Computed values

Formula & Functional & Interfacial spacing d [Å] \\
\hline
Cu(001)/BaO-terminated BaSnO$_3$(001) interface & r2SCAN+rVV10 & 2.48 \\